C (carbon) [Fd-3m], substitutional W impurity, charge -1, spin 1/2, about D2d symmetry, nucleus: C with 4 C at 1.50 to 1.56 Å, 2.58 Å from the atom with the most spin, mean of 4 alike
functional: DD-PBE0 on HSE06 geometries
¹³C Fermi contact term a: 56.9 MHz
anisotropic ¹³C HFC A_aniso (A∥ = A_iso + 2A_aniso): 2.28 MHz
Voronoi spin population of the atom: 0.024 electrons